1. Al2Se5 (space group C2/m), nanosheet, thickness of 2 layers: rVV10 hole conductivity effective mass (directional harmonic mean) 0.696 m_0
2. CdSbO2Cl (space group P21/m): GGA-PBEsol hole conductivity effective mass (directional harmonic mean) 1.117 m_0, GH 19.31 GPa, polycrystalline Young's modulus (Hill) 52.00 GPa, Poisson's ratio νH in the Hill approximation 0.346, vL (polycrystal) 3.815 km s⁻¹
3. CsRb3Pb4Br12 (space group Im-3m): GGA-PBEsol hole conductivity effective mass (directional harmonic mean) 0.133 m_0
4. Zn4TeSSe2 (space group Pm): WC hole conductivity effective mass (directional harmonic mean) 0.245 m_0, ΔH_mix relative to Zn2SSe (Pmc21) and Zn2TeSe (Pmc21) 24.31 meV atom⁻¹
5. MgI2 (space group R-3m), nanosheet, 1L: rVV10 hole conductivity effective mass (directional harmonic mean) 0.594 m_0
6. Ca6Si2SO (space group C2/m): r²SCAN hole conductivity effective mass (directional harmonic mean) 0.254 m_0, GH 24.75 GPa, polycrystalline Young's modulus (Hill) 63.93 GPa, Poisson's ratio νH in the Hill approximation 0.292, vL (polycrystal) 5.990 km s⁻¹, transverse sound velocity vt of the polycrystalline aggregate 3.249 km s⁻¹
7. SnGeO3 (space group P21/c), nanosheet, thickness of 2 layers: r²SCAN hole conductivity effective mass (directional harmonic mean) 1.083 m_0
8. TiSiO4 (space group P-421m): GGA-PBEsol hole conductivity effective mass (directional harmonic mean) 1.834 m_0
9. Ba4LiCu2AgAs4 (space group Cm): TASK hole conductivity effective mass (directional harmonic mean) 0.456 m_0
10. Na2Li2SrP2 (space group R-3m): SCAN+rVV10 (remark: doubtful) hole conductivity effective mass (directional harmonic mean) 0.484 m_0
11. RbLiCd3O4 (space group Cm): r²SCAN hole conductivity effective mass (directional harmonic mean) 1.084 m_0
12. LiScAuAl (space group F-43m): r²SCAN hole conductivity effective mass (directional harmonic mean) 0.389 m_0